Q: What does harmonic transition-state theory on RPBE//rev-vdW-DF2 give for the surface reaction H2O_ads → OH_ads + H_ads on Ru(0001) with 2.9 × 10¹⁴ cm⁻² of preadsorbed PF3 (lateral cell area: 1.02 nm²) (remark: any barrier to entering the layer is left out)?
A: The log10(s_r) at 300 °C, with s_r the reactive sticking coefficient without blocking by the layer is -9.1.

Q: What does harmonic transition-state theory on optB88-vdW//rev-vdW-DF2 give for HCOOH* dissociating to HCO* + OH* on Mo(321) carrying 1.2 preadsorbed ethylbenzene per square nanometre (1.67 nm² cell, PhEt: ethylbenzene) (remark: the same calculation in rev-vdW-DF2 missed its lab check on clean surfaces' barriers; any barrier to entering the layer is left out)?
A: The log10(s_r) at 300 °C, with s_r the reactive sticking coefficient without blocking by the layer is 0.0.

Q: What does harmonic transition-state theory on rev-vdW-DF2 give for the cleavage of CH3CH2OH* into CH3CHOH* and H* on the (111) face of iridium predosed with 2.5 Me-amd per square nanometre (1.61 nm² cell, Me-amd: N,N'-dimethylacetamidinate) (remark: this method missed its lab check on clean surfaces' barriers; any barrier to entering the layer is left out)?
A: The log10(s_r) at 300 °C, with s_r the reactive sticking coefficient without blocking by the layer is -3.5.

Q: What does harmonic transition-state theory on RPBE//rev-vdW-DF2 give for the splitting of surface-bound IrF6 into surface-bound IrF5 and F on the Al/Ir-terminated (110) face of IrAl already carrying 6.8 CH3 adsorbates per square nanometer (lateral cell area: 1.02 nm²) (remark: the saddle has no imaginary mode on a rigid slab; any barrier to entering the layer is left out; may be too fast, as any rise to the separated fragments isn't counted)?
A: The log10(s_r) at 300 °C, with s_r the reactive sticking coefficient without blocking by the layer is 0.0.

Q: What does harmonic transition-state theory on rev-vdW-DF2 give for the reaction SiHCl3* → SiHCl2* + Cl* on Si-terminated C54-TiSi2(111) precovered with 10.3 Cl per nm² (1.36 nm² cell) (remark: this method missed its lab check on clean surfaces' barriers; the layer has a lower arrangement that the search missed; the surface itself rearranges; counts from the reactant's rearranged layer; the top may be too high, as its layer is in a higher form than the reactant's; may include a further rebuilding of the surface)?
A: The log10(s_r) at 300 °C, with s_r the reactive sticking coefficient without blocking by the layer is -21.4.

Task: estimate the harmonic transition-state theory on r2SCAN+rVV10//rev-vdW-DF2 result for the reaction SiHCl3* → SiCl3* + H* on Si-terminated NbSi2(10-12) precovered with 5.2 I per nm² (1.53 nm² cell) (remark: the same calculation in rev-vdW-DF2 missed its lab check on clean surfaces' barriers; may be too fast, as any rise to the separated fragments isn't counted).
Answer: log10(s_r) at 300 °C, with s_r the reactive sticking coefficient without blocking by the layer -7.8

Q: What does harmonic transition-state theory on RPBE//rev-vdW-DF2 give for the reaction Si3H8* → SiH3SiH2SiH2* + H* on Co/Si-terminated CoSi(100) precovered with 1.9 (Cp) per nm² (lateral cell area: 1.56 nm²)?
A: The log10(s_r) at 300 °C, with s_r the reactive sticking coefficient without blocking by the layer is 0.0.

Task: estimate the harmonic transition-state theory on optB88-vdW//rev-vdW-DF2 result for the reaction HF* → F* + H* on Ru/Si-terminated CsCl-type RuSi(110) precovered with 10.3 F per nm² (lateral cell area: 0.97 nm²) (remark: the same calculation in rev-vdW-DF2 missed its lab check on clean surfaces' barriers; the layer has a lower arrangement that the search missed; the barrier may be too high, as the path starts above the reactants' lowest state; the surface itself rearranges; counts from the reactant's rearranged layer; the top may be too high, as its layer is in a higher form than the reactant's; the search may have missed a lower arrangement of the layer; may include a further rebuilding of the surface; the layer is metastable; a lower path, on which other bonds change too, may exist).
Answer: log10(s_r) at 300 °C, with s_r the reactive sticking coefficient without blocking by the layer -11.1

Q: What does harmonic transition-state theory on RPBE//rev-vdW-DF2 give for the reaction Si3H8* → SiH3SiHSiH3* + H* on Si-terminated tetragonal MoSi2(112) precovered with 14.5 F per nm² (1.24 nm² cell) (remark: the layer has a lower arrangement that the search missed; the surface itself rearranges; counts from the reactant's rearranged layer; may include a further rebuilding of the surface)?
A: The log10(s_r) at 300 °C, with s_r the reactive sticking coefficient without blocking by the layer is -22.6.

Q: What does harmonic transition-state theory on optB88-vdW//rev-vdW-DF2 give for N2H4* → 2 NH2* on Cp-precovered Rh(111) (1.3 Cp/nm²) (1.57 nm² cell) (remark: the same calculation in rev-vdW-DF2 missed its lab check on clean surfaces' barriers; any barrier to entering the layer is left out)?
A: The log10(s_r) at 300 °C, with s_r the reactive sticking coefficient without blocking by the layer is 0.0.

Q: What does harmonic transition-state theory on RPBE//rev-vdW-DF2 give for dissociation of adsorbed HCl into Cl and H on the mixed Al/Co-terminated (110) surface of CoAl at a precoverage of 7.7 Cl per nm² (lateral cell area: 0.91 nm²) (remark: any barrier to entering the layer is left out; the saddle is mainly another motion than the bond's breaking)?
A: The log10(s_r) at 300 °C, with s_r the reactive sticking coefficient without blocking by the layer is -8.0.

Q: What does harmonic transition-state theory on RPBE//rev-vdW-DF2 give for the reaction RhCl3* → RhCl2* + Cl* on Si-terminated MnP-type RhSi(011) (axes b < a < c) precovered with 8.2 I per nm² (1.58 nm² cell) (remark: the saddle has no imaginary mode on a rigid slab; may be too fast, as any rise to the separated fragments isn't counted)?
A: The log10(s_r) at 300 °C, with s_r the reactive sticking coefficient without blocking by the layer is -10.1.